With LAK with a full core hole on r²SCAN geometries, we obtain for an O atom (neighbours Zn at 1.91 Å (which has 4 O), In at 2.09 Å (5 O), In at 2.11 Å (5 O); 2.46 Å from the defect) at an O vacancy (charge 0; the missing O was bonded to 2 In and 1 Ga; nearest metals Ga at 1.5 Å, In at 1.7 Å, In at 2.5 Å, Ga at 2.8 Å and Zn at 3.1 Å) in amorphous phase of In-Ga-Zn-O with 2:3:1 cation stoichiometry (1 eV broadening, energy scale calibrated to ZnO's measured peak) (remark: not checked against measurements; a learned potential made the glass) a X-ray absorption cross-section σ at O K-edge peak 1 of 5 of 1.14 Mb, an O K-edge XAS peak cross-section (peak 2 of 5) of 0.63 Mb, an O K-edge XANES intensity at the top of peak 3 of 5 (as a cross section) of 0.51 Mb, an oxygen K-edge X-ray absorption cross section at peak 4 of 5 of 0.40 Mb and an oxygen K-edge X-ray absorption cross section at peak 5 of 5 of 0.48 Mb.